Computed values

* MgPb₂Sn₂S₅ (R3m, #160), (112̄0) slab, d_slab = 6.0 Å: LDA (remark: doubtful: it includes the strain energy of another functional's geometry) surface energy 0.71 J/m²
* Y₄Ru₂Ag (R3̄m, #166), (101̄1) slab, d_slab = 8.2 Å: vdW-DF3-opt2 (remark: doubtful: it includes the strain energy of another functional's geometry) surface energy 1.25 J/m²
* YMn₆Ge₆ (P6/mmm, #191), (101̄1) slab, d_slab = 3.9 Å: SevenNet-l3i5 (machine-learned potential) surface energy 1.26 J/m²
* Cd₅S₃Te₂ (R3m, #160), (112̄0) slab, d_slab = 8.6 Å: HISS ionization potential 6.30 eV
* CuBO₂ (I4̄2d, #122), (110) slab, d_slab = 9.1 Å: HSE mean distance to the nearest neighbour 1.586 Å, distance between the film's outermost nuclei 8.464 Å, shortest distance between two atoms 1.329 Å
* KNa2YBr6 (R3): LDA computed band gap 4.21 eV
* PdAu₂In (I4̄m2, #119), Zn(In) center, 1 out of 8: GGA-PBEsol density of states within about 0.4 eV of the Fermi level 0.339 states/eV per atom
* Cs₂RbAsF₆ (Fm3̄m, #225), (110) slab, d_slab = 13.3 Å: optB88-vdW electron affinity 1.61 eV
* Au₂Sn₃ (R3̄c, #167), Cd(Au) center, 1 out of 12: GGA-PBEsol density of states within about 0.4 eV of the Fermi level 0.438 states/eV per atom
* rock-salt zinc oxide, Pt(Zn) center, 1 out of 27: HSE substitution energy 3.99 eV
* Ni3B (P1), Co substituting for Ni (next to 3 B and 10 Ni), 1 in 24: MACE-MPA-0 (machine-learned potential) substitution energy 0.20 eV
* tetragonal pentamolybdenum trisilicide (I4/mcm, #140), Al(Si) center (next to 8 Mo and 2 Si), 1 out of 18: HSE (remark: doubtful: it includes the strain energy of another functional's geometry) substitution energy 0.61 eV